Within r2SCAN+rVV10, the Ru(0001) [P63/mmc]/PdCu3(111) [Pm-3m] interface is found to have an ideal work of separation (W_sep) of 4.32 J m⁻², a minimum interfacial distance of 2.66 Å and a contact potential difference Φ(film) − Φ(substrate) of 0.35 eV.
a Pd(111) coating on W5Si3-type Mo5Si3(101) was studied in r2SCAN+rVV10 (remark: this method failed its lab check), where its separation work equals 4.55 J m⁻², its work of adhesion (lesser of the work of separation and twice the metal surface energy) equals 3.78 J m⁻² and its Young's contact angle equals 0 degrees.
Within r2SCAN+rVV10, P63/mmc BN(0001) on Pnma YAlO3(110) is found to have an ideal work of separation (W_sep) of 0.39 J m⁻², a minimum interfacial distance of 2.67 Å and an interfacial dipole of -0.28 eV.
a HfRu contact on AlGaN2(10-10) was studied in r2SCAN with HSE06 band edges (remark: this method failed its lab check), where its n-type barrier height equals 0.85 eV and its p-type barrier height equals 3.33 eV.
Within r2SCAN+rVV10, the LaCu2(0001) [P6/mmm]/La2O3(01-11) [P-3m1] interface (remark: this method failed a lab check: work of separation) is found to have an ideal work of separation (W_sep) of 1.04 J m⁻².
Within r2SCAN+rVV10, the VRh3(100) [Pm-3m]/Gd3NbO7(010) [Cmcm] interface is found to have a minimum interfacial distance of 1.71 Å and an interfacial dipole of 0.50 eV.
a crystalline PtRu gate on a-Al2O3, interfacial oxygen 2 nm⁻² was studied in DFT (r2SCAN) (remark: a learned potential made the glass), where its vacuum work function of the separated metal slab equals 5.680 eV and its unrelaxed work of adhesion equals 1.415 J m⁻².
largely disordered AuTl on amorphous ZrO2 with 4.5 O/nm² between them was studied in r2SCAN with HSE06 band edges (remark: a learned potential made the glass; doubtful), where its p-type barrier height equals 2.692 eV.
Within r2SCAN with HSE06 band edges, a Zr2Ni contact on AlN(10-10) (remark: this method failed its lab check) is found to have an n-type barrier height of 2.64 eV and a p-type barrier height of 2.97 eV.
a crystalline Zr3HfC4 gate on a-HfO2, interfacial oxygen 4.5 nm⁻² was studied in r2SCAN with HSE06 band edges (remark: a learned potential made the glass; doubtful), where its p-type barrier height equals 4.499 eV.
the CaO(100) [Fm-3m]/CdGeAs2(110) [I-42d] interface was studied in r2SCAN+rVV10 with HSE06 band edges, where its valence band step from the substrate to the film equals -1.82 eV and its conduction band step from the substrate to the film equals 3.04 eV.
a Rh2Ge contact on InAlP2(001) was studied in DFT (r2SCAN), where its energy per unit interface area equals 0.44 J m⁻².